Crystal, Space group, Case, Method, Remark, Result
intermetallic PtAgBi2 (11-20), P-3m1, 8.9 Å film, PET-OMAD-S (machine-learned potential), -, E_surf 0.7 J m⁻²
titanium gallium carbide (Ti2GaC), R-3m, "neutral carbon vacancy (V_C), 28-atom cell, from the pure elements", HSE06, doubtful: it includes the strain energy of another functional's geometry, formation energy E_f 3.6 eV
Ba3Sr3Sn2O2, R-3m, -, PBEsol, -, bulk elastic modulus 45 GPa
Heusler TiCu2In, -, "neutral copper antisite on the indium site (Cu_In), 32-atom cell, from the pure elements", PBEsol, -, formation energy E_f 0.1 eV
MoGeO4, I41md, "(110) surface, 6.8 Å film", HSE06, -, calculated E_gap 1.8 eV
tantalum titanium vanadium carbide (Ta3Ti2V2C7), R-3m, "fluorine substituting for carbon (F_C) (next to 6 Ta), 4.76% F", HSE06, -, DOS near E_F (about ±0.4 eV) 0.215 states/eV per atom
intermetallic RuCo2Ni2Al5, P4mm, -, HSE12s, -, DOS near E_F (about ±0.2 eV) 0.238 states/eV per atom; spin polarisation near the Fermi level 3.03 %; maximum site-projected spin moment 1.611 Bohr magnetons
NbWSSe3, Pmn21, "atomically thin sheet, 2 layers", LDA, -, DOS near E_F (about ±0.2 eV) 0.465 states/eV per atom
Zr3VS8, R-3m, -, rVV10, -, volume per atom 22 Å³ per atom
lithium thallium manganese bromide (Li2TlMnBr6), P-1, -, PBEsol, without LO-TO splitting, highest optical phonon frequency at Γ 298 cm-1
K2PtC6N6, P-31m, "Al substituting for C, 1 in 18", r2SCAN+D3(BJ), -, total spin moment m_s of the cell 1 Bohr magnetons; maximum site-projected spin moment 0.675 Bohr magnetons
strontium nickel hydride (Sr2NiH5), I4mm, "neutral hydrogen vacancy (V_H) (site 2 of 2), 32-atom cell, from the pure elements", PET-OMat-S (machine-learned potential), -, formation energy E_f 0.4 eV